Computed values

r²SCAN on HSE06 geometries gives Pd replacing Mg in MgO (charge -1, spin 1/2, about D4h symmetry, nucleus: Mg with 6 O at 2.09 to 2.13 Å, 2.95 Å from the atom with the most spin, mean of 4 alike) a ²⁵Mg NQCC of -1.64 MHz and a net spin within the atom's Voronoi cell of -0.002 electrons.
ωB97M-V/SMD//B3LYP-D4 predicts that In-Sb bond oxidation in an aqueous medium with Br2 as the oxidizing agent (InSb represented by an InCl2(H2O)-SbH2 cluster) (3 further explicit waters, etchant at 1 mol/L, multistep oxidation) (remark: this method missed its lab check; rough, as its top isn't a saddle; the metal has fewer neighbors than in many solids, so may react far more easily than its film; the metal may hold too few waters; ωB97M-V's barriers on metals are below measured ones) has a gas-phase electronic energy component of the Gibbs free energy of activation at 25 °C of -110.2 kJ/mol, an implicit solvation contribution to the free energy barrier at 25 °C of 61.3 kJ/mol, a ΔZPE term of the free-energy barrier ΔG‡ at 25 °C of 8.3 kJ/mol, a thermal correction to ΔH‡ at 25 °C (ZPE not included) of 0.2 kJ/mol and a −TΔS‡ at 25 °C of 59.1 kJ/mol.
HSE06 on r²SCAN geometries gives an O atom (bonded to 1 In and 3 Zn; 3.69 Å from the defect) at interstitial H (charge -1; as a hydroxyl; nearest metals In at 2.6 Å, Zn at 2.6 Å, In at 2.6 Å, In at 2.9 Å and Zn at 2.9 Å) in amorphous In-Zn oxide (In:Zn = 1:1) (remark: such values missed their lab check; a learned potential made the glass; metals trap two of the electrons, and in HSE06 such forms are almost never as stable as charge +1; includes a lasting rearrangement of the glass) a ¹⁷O quadrupole coupling C_Q (eQV_zz/h) of 4.04 MHz.
PBEsol on HSE06 geometries predicts that an interstitial H atom adjacent to Al replacing Zr in HfZrO4 (Pc) (polar orthorhombic phase, Hf and Zr in alternate (001) planes, charge -1, spin 1/2, about C1 symmetry, nucleus: Zr with 7 O at 2.06 to 2.28 Å, 3.47 Å from the atom with the most spin) (remark: this charge is never the stable one) has a net spin within the atom's Voronoi cell of 0.084 electrons.
transition-state theory on PBEsol with r²SCAN+rVV10's prefactor predicts that the Co monomer on Ru(0001) with a quarter of the first-layer atoms replaced by Cu (remark: not checked against measurements; the added element's arrangement is assumed) has a Γ_hop per path in the easiest direction at 25 °C of 0.12 s⁻¹, a Γ_hop per path in the easiest direction at 100 °C of 58 s⁻¹, a Γ_hop per path in the easiest direction at 250 °C of 68000 s⁻¹ and a Γ_hop per path in the easiest direction at 400 °C of 3.4e+06 s⁻¹.
PBE0-D3(BJ)/SMD//B3LYP-D4 gives the aqueous oxidation of the Si-Si bond of Si(SiH3)3-SiH3 (a cluster model of silicon) by peracetic acid with HF (3 further explicit waters, etchant at 1 mol/L, its parts already together, an alternative to the lowest path found, one-step oxidation) (remark: this method missed its lab check; a structure keeps a stray imaginary mode) a maximum Gibbs energy rise from the reactants or any minimum to a later transition state at 25 °C of 107.3 kJ/mol.
ωB97M-V//ωB97X-D3(BJ) predicts that the gas-phase protolysis Ti(CH3)2Cp2 + N2H4 → Ti(NH2NH)(CH3)Cp2 + CH4 (remark: this method missed its lab check on transition metals' reaction enthalpies) has a ΔH_rxn at 298 K of -101.5 kJ/mol, a reaction Gibbs energy Δ_rG at 100 °C and 1 bar of -91.1 kJ/mol, a reaction Gibbs energy Δ_rG at 200 °C and 1 bar of -88.3 kJ/mol, a reaction Gibbs energy Δ_rG at 300 °C and 1 bar of -85.4 kJ/mol and a reaction Gibbs energy Δ_rG at 400 °C and 1 bar of -82.5 kJ/mol.
DD-RSH-CAM gives I replacing Se in MgZn3Se4 (P-43m) (an ordered alloy) (remark: this method missed its lab check) a highest stable charge state of 1 e and a minimum stable charge state of 0.00 e.
DFT-r2SCAN gives BAs (F-43m) with Cd on 3.12% of the B sites (1.1×10²¹ cm⁻³) (periodic array of neutral dopants, at the undoped r2SCAN lattice) (remark: the same calculation in HSE06 missed its lab check) a change in m_opt with SOC relative to without SOC (undoped host, RBA, matched hole density) of 10 %.
DFT-HSE06 gives a V_O complex with 2 N replacing 2 neighboring O, near the a-HfO2/a-InGa3Zn2O8 interface (0.7 Å into the amorphous InGa3Zn2O8 from interface 1) (remark: one site in one model; involves a charge at which two N have bonded as N2 or its anion; the defect moves or rebonds away from this site) a total spin moment in charge state +5 of 1 μB and a peak single-atom spin from Hirshfeld population analysis, on N, in the +5 charge state of 0.54 μB.
PBEsol on r²SCAN+rVV10 geometries predicts that a free-standing (110) film of 6 cation layers cut from rutile (P42/mnm) TiO2 (2×1 cell, bare, doped with 2 Ga for Ti and 1 O vacancy per 38 Å² cell, dopants in the middle layers) (remark: not checked against measurements) has a solution energy (taking up β-Ga2O3 and giving off rutile TiO2) of 0.843 eV per Ga and a magnitude of the change in the vacuum-level step ΔE_vac due to doping of 0.36 eV.
r²SCAN+rVV10 gives initially unpassivated silver (111) surface with fluorine adsorbed to an areal density of 1.2 atoms/nm² (0.86 nm² cell) a mean net atomic charge (Bader) before modification, surface Ag that gains 1 added F neighbors of -0.02 e, an avg. Bader partial charge, surface Ag carrying 1 added F, after modification of 0.17 e, an average initial length of the Ag–Ag back bonds left unbroken by the modification, for surface Ag atoms that bond to 1 added F of 2.881 angstrom and an avg. Ag-Ag back bond length, modified surface, intact bonds, surface Ag with 1 added F of 2.908 angstrom.
r²SCAN on r²SCAN+rVV10 geometries predicts that a Cl atom (in Cl2Ti; bonded to Ti, and to W of the surface; one of 2 alike) of the adsorbed product of the step TiCl3* → TiCl2* + Cl* (earlier: TiCl4 dissociates at its bond to Cl) on pristine W(110) (coverage 0.88 per nm²) (remark: the product may have lower forms) has a ground-state Bader charge of Cl of -0.67 e, a Bader charge of Cl with the core hole (hole charge included) of -0.07 e and an extra electrons in the adsorbate's Bader volumes with the core hole relative to the ground state (overestimate of charge transfer) of 0.65.
r²SCAN+rVV10 gives a neutral Sn atom on Al's site in clean AlAs(110) (1.36 nm² cell) a Bader charge of Sn in the top atomic layer of 0.65 e, a QTAIM charge of the Sn atom in the second atomic layer of 0.78 e, a Bader charge of Sn in the second subsurface layer of 0.82 e, a Bader charge of the Sn atom in the fourth atomic layer of 0.84 e and a q(Sn) from Bader partitioning, layer 6 of 0.83 e.
DFT-r2SCAN gives an interstitial H atom adjacent to Ti replacing Hf in monoclinic HfO2 (net spin 0 μB at charge -1 and 1 μB at charge -2, in a metastable form at charge -2) (remark: one charge is never the lowest (negative U); the pair isn't bound at some charges; this method missed its lab check) a (−/2−) charge transition level above the VBM of 3.86 eV and a (−/2−) charge transition level below the CBM of 0.72 eV.
PBEsol on r²SCAN geometries predicts that Ru replacing Al in OsAl (Pm-3m) (remark: not checked against measurements) has a solution energy of Ru relative to bulk Ru and bulk Al of 2.02 eV.
DFT-r2SCAN predicts that an O atom (bonded to 3 In and 1 Ga at 1.86 to 2.35 Å) in amorphous In-Ga-Zn oxide (In:Ga:Zn = 2:1:2) (defect-free, quenched sample 5) (remark: such values missed their lab check; a learned potential made the glass; the sign means little, as η is near 1) has a ¹⁷O quadrupole coupling C_Q (eQV_zz/h) of -2.18 MHz and a η_Q of 0.95.
LAK on r²SCAN geometries gives an O atom (bonded to 2 Ga and 2 Zn; 2.86 Å from the defect) at an O vacancy holding two H (charge 0; as two H on metals; the missing O was bonded to 2 Ga and 1 Zn; nearest metals Zn at 1.7 Å, Ga at 2.3 Å, Ga at 2.3 Å, Zn at 3.4 Å and Ga at 3.4 Å) in amorphous Ga-Zn mixed oxide with a molar Ga-to-Zn ratio of 1:2 (remark: such values missed their lab check; a learned potential made the glass) a ¹⁷O quadrupole coupling C_Q (eQV_zz/h) of -1.89 MHz.
r²SCAN+rVV10 predicts that polar orthorhombic (Pca21) HfO2 with Al on 6.25% of the cation sites and Mo on 3.12% of the cation sites (stress-free, one quasi-random Hf29Al2MoO64 cell, single domain, axis 1 the long one and 3 along the polarization as counted from fluorite) has a clamped-ion e33 of 0.59 C/m2, an internal-strain term of e33 of -2.42 C/m2 and a clamped-ion elastic stiffness C33 of 461 GPa.
r²SCAN+rVV10 gives wurtzite ZnO with Ca on 25% of the cation sites ((0001) film at 0% biaxial strain, one quasi-random Zn36Ca12O48 cell, uniform polarization reversal through the layered hexagonal structure) (remark: not checked against measurements) a ferroelectric switching barrier of 154.7 meV per formula unit, a ΔE between final and initial polarization states, E_final − E_initial, with dopants kept on their original sites of 5.2 meV per formula unit and a P_sp (half the switching charge along c) of 69.9 μC/cm².
RPBE-D3//r²SCAN+rVV10 gives adsorbed CHF3 on clean GaN(10-10) (coverage 1.01 per nm², intact) (remark: not checked against measurements) an adsorption energy, negative when adsorption is favourable of -0.33 eV.
DFT-HSE06 predicts that interstitial H near the interface of HfO2/SiO2 on Si(110) (0.1 Å into the Si from interface 1, the upper (110) face of Si against SiO2, bonded to 1 O at charge +1, bonded to 1 Si at charge -1) (remark: one site in one model; shallow levels aren't counted; its depth differs with its charge) has a stable charge state at the Si VBM of 1 e and a thermodynamically stable charge state for E_F at the Si CBM of -1 e.
DFT-r2SCAN predicts that interstitial-type O defect near the boundary of non-crystalline HfO2 on non-crystalline In3GaZn2O8 (1.4 Å into the amorphous HfO2 from interface 2, bonded to 2 Hf + 1 O at charge 0, bonded to 2 Hf + 1 Zn at charge -2) (remark: one site in one model; the defect moves or rebonds away from this site; not converged with the cell's size; the same calculation in HSE06 missed its lab check) has a trap energy E_T − E_V for the 0/-2 transition, with respect to the a-In3GaZn2O8 valence band of 0.93 eV.
r²SCAN ΔSCF on r²SCAN+rVV10 geometries predicts that a C atom (in C6H18N3Zr; bonded to 3 H and N; one of 6 alike) of the adsorbed product of the step Zr(NMe2)4 → Zr(NMe2)3* + NMe2* on unfunctionalized (10-10) face of ZnO in the wurtzite structure (coverage 0.75 per nm²) (remark: its lab check passed, but had no case like this; the product may have lower forms) has a C 1s core-level binding energy (CLBE, from the surface's pre-adsorption vacuum level, aligned to one measured peak) of 291.24 eV.